DFT results

According to our DFT code (r²SCAN), 4H-SiC, doped with 10^18.1 cm⁻³ Al, grown at 1350 °C with anion share 0.6 and 10^−1 bar of hydrogen (remark: hydrogen from H2 or its compound with the anion, whichever gives it the lower chemical potential) has a log10 of the holes per cm³ of 17.52 and a supersaturation of -0.903 eV.
According to our DFT code (r²SCAN), WS2, doped with 10^20.7 cm⁻³ Nb, grown at 1000 °C with anion share 0.85 has a log10 of the holes per cm³ of 20.70, a log10 of the solubility per cm³ of 20.81 and a supersaturation of -0.0874 eV.
At the DFT code (r²SCAN) level, SnSe:Na (N_Na = 10^18.92 cm⁻³, T_growth = 450 °C, anion share = 1) shows a log10 of the holes per cm³ of 19.89, a log10 of the compensating charge per cm³ of 13.13, a log10 of the solubility per cm³ of 20.29 and a supersaturation of -0.293 eV.
According to VASP (PBEsol with hybrid band edges), GaAs, doped with 10^19.3 cm⁻³ Be, grown at 500 °C with anion share 1 has a log10 of the holes per cm³ of 19.27 and a supersaturation of 0.0985 eV.